Computed values

1. zinc blende AlSb: hybrid DFT (HSE06) distance between Al and its 4 nearest Sb neighbours 2.66 Å, k_stretch(Al–Sb) for the 4 nearest Sb atoms 5.2 eV/Å²